First-principles data

(010)-oriented NiCu$_5$ surface [C2/m, #12], 15.1 Å thick by r2SCAN meta-GGA (remark: doubtful: it includes the strain energy of another functional's geometry) → specific surface energy 1.86 J/m2
(11$\bar{2}$0)-oriented Zr$_2$AlC MAX phase surface, 4.9 Å thick by GGA-PBE (remark: doubtful: it includes the strain energy of another functional's geometry) → specific surface energy 2.14 J/m2
Cd5S4Se [Imm2], (100) surface, 4.2 Å film by GGA-PBEsol → specific surface energy 0.35 J/m2
(110)-oriented MoN surface [I4/mmm, #139], 6.0 Å thick by DFT-LDA → specific surface energy 2.26 J/m2
(010)-oriented MgCdZn$_2$O$_4$ surface [Amm2, #38], 3.9 Å thick by DFT-LDA (remark: doubtful: it includes the strain energy of another functional's geometry) → specific surface energy 2.84 J/m2
(110)-oriented Li$_4$C$_2$PN$_3$ surface [Amm2, #38], 8.0 Å thick by GGA-PBEsol → specific surface energy 0.13 J/m2
beta-brass (CuZn) [Pm-3m], (110) surface, 6.2 Å film by PET-OMat-S (machine-learned potential) → specific surface energy 1.08 J/m2
In2Al3P4As [Imm2], (100) surface, 6.0 Å film by GGA-PBEsol → specific surface energy 0.87 J/m2
Cu2ClBr [Pmc21], (010) surface, 19.8 Å film by SevenNet-0 (machine-learned potential) → specific surface energy -0.04 J/m2
La2CdSnO6 [P21/c], (001) surface, 9.0 Å film by GGA-PBEsol → specific surface energy 0.90 J/m2
WSnS2Te2 [Imm2], (110) surface, 5.4 Å film by revPBE (remark: doubtful: it includes the strain energy of another functional's geometry) → specific surface energy 0.12 J/m2
(001)-oriented HfPdSi surface [Pnma, #62], 7.6 Å thick by PET-MAD-S 1.6 (machine-learned potential) → specific surface energy 2.54 J/m2